Within r2SCAN meta-GGA, the (1-11) surface plane of Cd<sub>8</sub>InAl<sub>7</sub>Sb<sub>8</sub>Te<sub>8</sub> (space group No. 1) is found to have a surface energy of 0.5 J/m2.
Within r2SCAN meta-GGA, the (310) surface plane of Sr<sub>4</sub>CdO<sub>5</sub> (space group No. 87) is found to have a surface energy of 0.6 J/m2.
Within r2SCAN+rVV10, the (100) surface plane of La<sub>2</sub>NiSb (space group No. 62) is found to have a surface energy of 1.0 J/m2.
Within r2SCAN meta-GGA, the (101) surface plane of CaPtZn<sub>2</sub> (space group No. 62) is found to have a surface energy of 1.0 J/m2.
The (10-11) surface of SrZn2P2 (space group P-3m1) was studied in r2SCAN meta-GGA, where its surface energy equals 0.5 J/m2.
The (111) surface plane of La<sub>8</sub>TaV<sub>7</sub>O<sub>32</sub> (space group No. 1) was studied in r2SCAN meta-GGA, where its surface energy equals 0.6 J/m2.
Within r2SCAN+rVV10, the (010) surface of K3OCl (space group Pnma) is found to have a surface energy of 0.3 J/m2.
The (111) surface plane of NbAuAl<sub>2</sub> (space group No. 123) was studied in r2SCAN meta-GGA, where its surface energy equals 1.7 J/m2.
Within DFT (PBEsol), the (010) surface plane of Sc<sub>5</sub>Si<sub>4</sub> (space group No. 62) is found to have a surface energy of 1.5 J/m2.
Within r2SCAN+U+rVV10, the (11-2) surface of LaBi3Ni4O12 (space group P1) (remark: may be polar) is found to have a surface energy of 1.4 J/m2.
The (111) surface plane of Ti<sub>2</sub>AuBe<sub>2</sub> (space group No. 127) was studied in r2SCAN meta-GGA, where its surface energy equals 2.4 J/m2.
Within r2SCAN meta-GGA, the (102) surface plane of PbSc<sub>2</sub>O<sub>2</sub> (space group No. 139) is found to have a surface energy of 0.9 J/m2.
Within r2SCAN meta-GGA, the (10-12) surface plane of HfZrAu<sub>2</sub>Ga<sub>2</sub> (space group No. 187) is found to have a surface energy of 1.7 J/m2.
Within r2SCAN meta-GGA, the (401) surface plane of Fe<sub>13</sub>Ge<sub>2</sub> (space group No. 12) is found to have a surface energy of 2.3 J/m2.
The (012) surface of Ni3PdGe4 (space group P21/m) (no spin) was studied in r2SCAN meta-GGA, where its surface energy equals 1.2 J/m2.
Within r2SCAN meta-GGA, the (10-17) surface plane of Nd<sub>2</sub>Ga<sub>2</sub>Sb (space group No. 166) is found to have a surface energy of 1.1 J/m2.